Simulation summary

Compound; System; Method; Remark; E_TS(covered) − E_TS(clean), both relative to the gas phase [eV]
HCOOH* → HCOO* + H* on Ru(0001) with 1.3 nm⁻² of preadsorbed 1,3-cyclohexadiene; 1.59 nm² cell, chd: 1,3-cyclohexadiene; optB88-vdW//rev-vdW-DF2; "the same calculation in rev-vdW-DF2 missed its lab check on clean surfaces' barriers; the search may have missed a lower arrangement of the layer; the clean surface's cell may differ in width"; -0.11
the reaction Rh(C2H4)2(Cp)* → Rh(C2H4)2* + (Cp)* on Rh(111) precovered with 3.8 NH per nm²; 1.57 nm² cell; r2SCAN+rVV10//rev-vdW-DF2; "the same calculation in rev-vdW-DF2 missed its lab check on clean surfaces' barriers; the energy of spin polarization is rev-vdW-DF2's; the clean surface's value is doubtful; only an estimate, as no saddle converged; the slab's lower magnetic state isn't used"; 0.92
the reaction Ir(MeCp)(chd)* → Ir(chd)* + (MeCp)* on Ir(211) precovered with 7.7 NH per nm²; 1.82 nm² cell, chd: 1,3-cyclohexadiene; RPBE//rev-vdW-DF2; "the barrier may be far too high, as the path may not begin at the reactant's lowest pose; it binds differently on the clean surface"; 3.70